{"formula": "ZnCd₂HgSe₄", "sg": "Cm", "xc": "DFT-PBEsol", "Hill shear modulus [GPa]": 16.75, "Young's modulus (Voigt–Reuss–Hill average) [GPa]": 45.49, "highest phonon frequency at q = 0 for the cell used in the calculation [cm-1]": 197.1, "ΔH_mix relative to CdHgSe₂ (Cm) and ZnCdSe₂ (Cm) [meV per atom]": 6.655, "isotropic Poisson ratio (VRH)": 0.358, "longitudinal wave velocity of the polycrystalline aggregate [km s⁻¹]": 3.477}
{"formula": "Y₆InAgZn₄", "sg": "I4/mmm", "xc": "vdW-DF2", "E_f [eV/atom]": -0.4}
{"formula": "HgZn₃SeTeS₂", "sg": "Pmm2", "xc": "PET-OMat-S (machine-learned potential)", "transverse elastic wave velocity in the polycrystal [km s⁻¹]": 1.970, "Debye temperature derived from elastic moduli [K]": 225.3}
{"formula": "Zn₂AlBiO₆", "sg": "R3", "xc": "DFT (r2SCAN)", "unit-cell edge length a [angstrom]": 5.187, "unit cell dimension c [angstrom]": 13.94, "volumetric mass density [g/cc]": 7.096, "⟨dNN⟩ [angstrom]": 1.960}
{"formula": "AgNiSn", "sg": "P4₂/mmc", "xc": "DFT-PBEsol", "lowest q = 0 optical phonon frequency ν_opt (minus sign if imaginary) [cm-1]": 27.53}
{"formula": "HfZrCB", "sg": "P4/mmm", "xc": "OFR2", "E_f [eV/atom]": -0.8}
{"formula": "Ag2Pd2AuSn", "sg": "P1", "xc": "MS-B86bl", "volume [Å³ per atom]": 17}
{"formula": "LaLuO3", "sg": "Pnma", "case": "+2% uniaxial strain along [100], other dimensions held", "xc": "hybrid DFT (HSE06)", "calculated minimum direct band gap [eV]": 6.248, "lab value": "unstrained LaLuO3 (perovskite, Pnma): optical gap 5.6 eV"}
{"formula": "NaAgFeBr4", "sg": "P2/m", "xc": "hybrid DFT (HSE06)", "highest phonon frequency at q = 0 for the cell used in the calculation [cm-1]": 193.0, "maximum local spin moment [μB]": 3.709, "ΔH_mix relative to Ag₂FeBr₄ (Cmmm) and Na₂FeBr₄ (Cmmm) [meV per atom]": 3.028}
{"formula": "BaAlAs2O8", "sg": "P-3m1", "xc": "r2SCAN+D4", "E_f [eV/atom]": -2.0}
{"formula": "In₂CCl₂", "sg": "P-3m1", "xc": "DFT (r2SCAN)", "volume [Å³ per atom]": 20}
{"formula": "KSmTe₂", "sg": "R-3m", "xc": "BEEF-vdW", "remark": "doubtful: it includes the strain energy of another functional's geometry", "E_f [eV/atom]": -1.3}
{"formula": "KAlS2", "sg": "Ama2", "xc": "DFT (LDA)", "electron effective mass [m_0]": 0.35}
{"formula": "SnPAsO₆", "sg": "P312", "xc": "DFT (r2SCAN)", "hole effective mass mh* harmonically averaged over directions [m_0]": 0.548}
{"formula": "MgIr2Ga", "sg": "P4/mmm", "xc": "PET-OMat-S (machine-learned potential)", "volume [Å³ per atom]": 14}
{"formula": "Nb₆V₄CrFe", "sg": "C2/m", "xc": "PET-OMat-S (machine-learned potential)", "volume [Å³ per atom]": 15}
{"formula": "BaCaF₄", "sg": "Cmc2₁", "xc": "DFT-PBEsol", "compression modulus [GPa]": 47}
{"formula": "Sr2BaCd", "sg": "P4mm", "xc": "DFT-PBEsol", "mean density of states in a window of roughly ±0.2 eV centred on EF [states/eV per atom]": 0.979, "Fermi velocity averaged over the Fermi surface [10⁵ m/s]": 2.974, "Hill shear modulus [GPa]": 10.52, "Young's modulus (Voigt–Reuss–Hill average) [GPa]": 25.91, "C11 [GPa]": 32.19, "C12 [GPa]": 6.99}
{"formula": "Mn₂Fe", "sg": "C2/c", "xc": "hybrid DFT (HSE06)", "calculated band gap Eg [eV]": 0.0}
{"formula": "YRhCuSi₂", "sg": "I-4m2", "case": "lattice fixed to that of YAuCuSi₂", "xc": "MS2", "mean density of states in a window of roughly ±0.2 eV centred on EF [states/eV per atom]": 0.617}
{"formula": "Y₂Pd₂Ge", "sg": "Immm", "case": "lattice fixed to that of La₂Pd₂Ge", "xc": "DFT (r2SCAN)", "mean density of states in a window of roughly ±0.2 eV centred on EF [states/eV per atom]": 0.507, "ħω_p (directional average) [eV]": 3.194, "orientationally averaged ρλ figure of merit [10⁻¹⁶ Ω m²]": 22.98}
{"formula": "TaNb₃Ni₂", "sg": "Amm2", "xc": "hybrid DFT (HSE06)", "mean density of states in a window of roughly ±0.4 eV centred on EF [states/eV per atom]": 0.636, "highest phonon frequency at q = 0 for the cell used in the calculation [cm-1]": 257.1, "ΔH_mix relative to Ta₂Ni (Fmmm) and Nb₂Ni (Fmmm) [meV per atom]": -0.835}
{"formula": "CdHg2SSe2", "sg": "Cmc21", "xc": "PET-OMat-S (machine-learned potential)", "lowest q = 0 optical phonon frequency ν_opt (minus sign if imaginary) [cm-1]": 23.21, "κl,avg (300 K) [W/m·K]": 0.723, "direction-averaged lattice contribution to the thermal conductivity at 300 K with every element isotopically pure [W/m·K]": 0.725}
{"formula": "Cs₂RbKCl₃F", "sg": "Pm", "xc": "DFT (r2SCAN)", "E_f [eV/atom]": -2.3}